First-principles data

Compound  System  Method  Remark  Result
the aqueous oxidation of the Si-Si bond of SiH2(SiH3)-SiH3 (a cluster model of silicon) by HOCl  3 further explicit waters, etchant at 1 mol/L, one-step oxidation  PBE0-D3(BJ)/SMD//B3LYP-D4  this method missed its lab check; the change with temperature is unreliable  log10 of the pseudo-first-order Eyring rate constant per bond in s⁻¹ at 80 °C and 1 mol/L etchant -3.0
Pca2_1 ZrO2 (111) slab in vacuum (3 cation layers)  polar c axis, 46 Å² surface cell with 4 H2O adsorbed per face and 1 H⁺ moved from the P+ face to the P− face  PBEsol on r2SCAN+rVV10 geometries  not checked against measurements  surface energy (mean of both faces, relative to the crystal and free H2O at 0 K) -0.4 J/m²; energy with respect to the bulk monoclinic (P21/c) phase and isolated H2O at 0 K -131.7 meV per cation; ΔE_bulk of the parent phase relative to the m-phase (P21/c) 52.3 meV per cation; H2O adsorption energy per cell relative to the bare film (negative = favorable) -9.246 eV
CH3CH* dissociation to CH2CH* + H* at the (321) surface of molybdenum  -  rev-vdW-DF2  -  C-H bond length in the transition state (breaking bond) 1.49 Å; transition-state imaginary-mode wavenumber with immobile slab atoms, sign dropped 877 cm-1; net Bader charge of the adsorbate at the transition state -0.77 e; zero-point energy correction to the forward activation energy -0.09 eV
interstitial H in amorphous InGaZnO4 of low density (5.24 g/cm³)  168-atom sample no. 3, Fermi level at the conduction band minimum, against ½H2  HISS  a learned potential made the glass; not checked against measurements  formation energy of the energetically most favourable site, charge +1 -0.88 eV; lowest formation energy over sites at charge -1, considering only hydride configurations at -1 -0.02 eV; E_form at the most stable site (OH beside 2 trapped e⁻, q = -1) -1.06 eV
model native oxide of Cu: Cu2O(100), bridging OH coverage 5.6 per nm²  reaction SiMe3(NMe2) → SiMe3* + NMe2* (with further changes of bonds; SiMe3(NMe2) = (dimethylamino)trimethylsilane), A = 1.43 nm² per cell  HSE06-D3(BJ)//r2SCAN+rVV10  not checked against measurements; other bonds change too  adsorbed-product state energy with respect to the isolated reactants -1.38 eV
monoclinic HfO2  F_O, charge 0, spin 1/2, on the O site with 3 Hf at a mean 2.08 Å, about C1 symmetry, nucleus: Hf with 7 O at 2.07 to 2.25 Å, 3.2 Å from the atom with the most spin  DD-PBE0 on HSE06 geometries  hardly checked against measurements for such a metal; the orbital term is left out, and may be large; the isotropic part lacks core polarization  Hf-177 isotropic HFCC -17.3 MHz; axial part (A∥ − A_iso)/2 of the ¹⁷⁷Hf hyperfine tensor 5.76 MHz
monoclinic (P21/c) Hf0.5Zr0.5O2 where Al and Ge occupy 6.25% and 3.12% of the cation sites and compensating vacancies occupy 1.56% of the O sites  no applied stress, one SQS realization with cell contents Zr15Hf14Al2GeO63  r2SCAN+rVV10  not checked against measurements  bulk modulus (Voigt–Reuss–Hill average) 210 GPa; GH 89 GPa
O interstitial in amorphous Ga-Zn-O (Ga:Zn = 5:1)  site whose q = 0 relaxed structure is a peroxide, Ga–O distances 1.93 and 1.95 Å to one O and 2.02 and 2.04 Å to its partner, n-type limit with EF at the CBM, ½O2 reservoir  HSE06  a learned potential made the glass; not checked against measurements, and a related check on crystals missed; one site in one model; includes a lasting rearrangement of the glass  formation energy of the defect in the 0 charge state 0.94 eV; formation energy of the defect in the -2 charge state -2.57 eV